Simulation summary

Formula, Symmetry, Case, Theory, Remark, Result
AuNi2, "I4/mmm, #139", -, r²SCAN, -, formation energy 0.12 eV/atom
TiVMoIr, F-43m, -, GGA-PBEsol, -, C44 99.24 GPa; orientationally averaged unscreened plasma frequency 3.152 eV; direction-averaged ρλ 22.97 10⁻¹⁶ Ω m²; Poisson's ratio from the Hill-averaged bulk and shear moduli 0.292; polycrystalline longitudinal sound velocity 6.047 km s⁻¹; transverse acoustic velocity v_T in polycrystalline form 3.276 km s⁻¹
Ta2VN3, "R32, #155", -, GGA-PBEsol, -, D(E) averaged from about 0.2 eV below to about 0.2 eV above E_F 0.059 states/eV per atom; VRH shear modulus G 248.7 GPa; VRH Young's modulus 605.5 GPa; C11 645.3 GPa; C12 220.2 GPa; C13 156.2 GPa
Al3Ti6CN2, "C2/m, #12", using the Hf6Al3CN2 cell parameters, HSE, -, calculated bandgap energy 0.00 eV
C40 TiSi2, P6222, -, PBEsol+DMFT, -, largest long-lived d-shell local moment in the paramagnetic state 0.040 μ_B; maximum instantaneous local moment of a d shell 1.636 μ_B; mass enhancement m*/m 1.095
Cd7S2Se3Te2, "R3m, #160", -, r²SCAN, -, "frequency of the lowest Γ-point optical mode (negative values denote imaginary frequencies) 17.73 cm^-1; lattice thermal conductivity at room temperature, averaged over x, y and z 3.680 W/mK; κ_L (⊥ c, 300 K) 3.933 W/mK; c-axis component of the lattice thermal conductivity tensor at room temperature 3.174 W/mK; average κ_L at room temperature (isotopically pure) 3.731 W/mK"
InGa5P3Sb3, P3m1, "-3% biaxial strain in the (11-20) plane, other dimensions held", PET-MAD-S 1.6 (machine-learned potential), without LO-TO splitting, maximum zone-center phonon frequency (no LO-TO splitting) 392 cm^-1
CoFe2, "Cmmm, #65", -, HSE, -, volume 11.9 Å^3/atom
Cd4MgS5, I-4m2, -, r²SCAN, -, volume 24.8 Å^3/atom
VTiC2, "P4/mmm, #123", -, HSE, doubtful: it includes the strain energy of another functional's geometry, ΔH_mix relative to TiC (Fm-3m) and VC (Fm-3m) 19.50 meV per atom
AlNi2Y2, "Immm, #71", -, SevenNet-l3i5 (machine-learned potential), -, volume 19.0 Å^3/atom
SrBa4Te5, "R-3m, #166", -, HSE, -, formation energy -2.03 eV/atom